Simulation summary

| formula | symmetry | system | expt. | functional | remark | result |
|---|---|---|---|---|---|---|
| C2HgN2 | I-42d | at 2 GPa | - | rev-vdW-DF2 | - | reciprocal of the direction-averaged inverse hole effective mass 2.721 m_e |
| calcium bismuth oxide CaBi₂O₆ | P3̄1m | -0.5% biaxial strain parallel to (101̄0) | - | mBJ | - | reciprocal of the direction-averaged inverse hole effective mass 5.023 m_e |
| Ag₅Se₂Cl | C2/m | +0.8% biaxial strain parallel to (001) | - | vdW-DF-C09 | - | reciprocal of the direction-averaged inverse hole effective mass 0.757 m_e |
| trifluorophosphine (PF₃) | Ama2 | - | - | PBEsol+D3 | doubtful | reciprocal of the direction-averaged inverse hole effective mass 6.567 m_e |
| Cu₃NbS₃Se | R3m | - | - | PBEsol | - | reciprocal of the direction-averaged inverse hole effective mass 0.678 m_e |
| cesium rubidium palladium silicide CsRbPdSi₂ | P3m1 | - | - | LDA | - | reciprocal of the direction-averaged inverse hole effective mass 0.632 m_e; modulus of rigidity (Hill average) 8.77 GPa; aggregate Young's modulus Y (VRH) 23.24 GPa; second-order elastic constant C11 20.94 GPa; second-order elastic constant C12 12.62 GPa |
| C₁₆H₁₁BrO | P1 | - | - | LDA | - | reciprocal of the direction-averaged inverse hole effective mass 2.652 m_e |
| silver tetrathiophosphate (Ag₃PS₄) | Pmn2₁ | - | - | PBEsol+D3 | - | reciprocal of the direction-averaged inverse hole effective mass 0.917 m_e |
| caesium hexachloroniobate(V) (CsNbCl₆) | F4̄3m | - | - | WC | doubtful | reciprocal of the direction-averaged inverse hole effective mass 3.024 m_e |
| Cs2CeI6 | Fm-3m | - | - | r2SCAN | doubtful | reciprocal of the direction-averaged inverse hole effective mass 1.008 m_e |
| Al₇PAs₂Sb₄ | R3m | pressurized to 2 GPa | - | PBEsol | - | reciprocal of the direction-averaged inverse hole effective mass 0.262 m_e |
| hafnium nickel aluminum arsenide Hf₂Ni₂AlAs | I4̄2d | +2% [001] uniaxial strain, lateral dimensions fixed | - | r2SCAN | doubtful | reciprocal of the direction-averaged inverse hole effective mass 0.851 m_e |
| 8H-carborundum | - | -2.4% (112̄0) biaxial strain, out-of-plane dimension fixed | unstrained SiC (α, P63mc): hole mass = 1 m_e (weighted average) | WC | - | reciprocal of the direction-averaged inverse hole effective mass 0.595 m_e |
| Cs2H2SSe | P-1 | - | - | PBEsol | doubtful | reciprocal of the direction-averaged inverse hole effective mass 1.005 m_e |
| BaMgC₂N₄ | R3̄m | - | - | PBEsol | doubtful | reciprocal of the direction-averaged inverse hole effective mass 1.024 m_e |
| lutetium gallium aluminum phosphide LuGa₂Al₄P₇ | Imm2 | pressurized to 2 GPa | - | r2SCAN | - | reciprocal of the direction-averaged inverse hole effective mass 0.521 m_e |
| monoclinic benzene (C6H6) | P21/c | - | - | HSE06+D3 | doubtful | reciprocal of the direction-averaged inverse hole effective mass 2.587 m_e |
| CO2 | P42/mnm | - | - | r2SCAN+D4 | doubtful | reciprocal of the direction-averaged inverse hole effective mass 3.058 m_e |
| BST 50/50 (BaSrTi₂O₆) | P4/mmm | - | - | r2SCAN+rVV10 | doubtful | reciprocal of the direction-averaged inverse hole effective mass 1.167 m_e |
| NaLiSc2S4 | P3m1 | -4.5% biaxial strain in the (0001) plane | - | MN15-L | - | reciprocal of the direction-averaged inverse hole effective mass 0.534 m_e |
| Bi₂SbAsS₆Se₂ | P1 | - | - | PBEsol | doubtful | reciprocal of the direction-averaged inverse hole effective mass 1.595 m_e |
| C₇H₈N₄Se | P2₁ | - | - | rev-vdW-DF2 | doubtful | reciprocal of the direction-averaged inverse hole effective mass 3.416 m_e |
| MgScInSiO₆ | R3 | - | - | mBJ | doubtful | reciprocal of the direction-averaged inverse hole effective mass 2.224 m_e |
| Ba2H3Br | P-3m1 | - | - | r2SCAN | doubtful | reciprocal of the direction-averaged inverse hole effective mass 0.428 m_e |
| Pb₃S₂Te | C2/c | - | - | optPBE-vdW | - | reciprocal of the direction-averaged inverse hole effective mass 0.165 m_e |
| stannic oxide (SnO₂) | Fd3̄m | +3% shear deformation between [110] and [001] | - | r2SCAN | doubtful | reciprocal of the direction-averaged inverse hole effective mass 3.397 m_e |
| MgGaBSe₂STe | P1 | - | - | SG4 | doubtful | reciprocal of the direction-averaged inverse hole effective mass 1.050 m_e |
| AlGa3Si4O14 | P1 | - | - | r2SCAN | - | reciprocal of the direction-averaged inverse hole effective mass 3.753 m_e |
| orthorhombic zinc germanium dinitride | - | - | - | GLLB-SC | - | reciprocal of the direction-averaged inverse hole effective mass 0.491 m_e |
| cesium rhodium sulfide CsRhS₂ | R3m | - | - | r2SCAN+rVV10 | - | reciprocal of the direction-averaged inverse hole effective mass 1.197 m_e |
| KScIn2Br6 | R3 | - | - | PBEsol | doubtful | reciprocal of the direction-averaged inverse hole effective mass 1.520 m_e |
| germanium(IV) sulfide (GeS₂) | I4̄2d | -1% biaxial strain parallel to (100) | - | GLLB-SC | - | reciprocal of the direction-averaged inverse hole effective mass 0.731 m_e |